Simulation summary

Crystal, Case, Theory, Remark, Binding energy (positive if bound) relative to a free O atom (charge -1 before and after) [eV], Binding energy (positive if bound) relative to a free O atom (Fermi level at the VBM of Si) [eV], Binding energy (positive if bound) relative to a free O atom (Fermi level at mid-gap of Si) [eV], Binding energy (positive if bound) relative to a free O atom (Fermi level at the CBM of Si) [eV]
a Si dangling bond (backed by two Si and one O) with added O near the interface of HfO2 on Si(001), "0.5 Å into the Si from interface 1, the upper (001) face of Si against HfO2", HISS, "one site in one model; the site was built around H, so may be tight; a lower structure may be missing; the passivant also bonds to other atoms; not checked against measurements", 6.88, 5.10, 6.22, 6.88